| crystal | symmetry | functional | net spin moment [μB/atom] |
|---|---|---|---|
| rhombohedral Rh₄AsTe₇ | R3 | optB86b-vdW | 0.0 |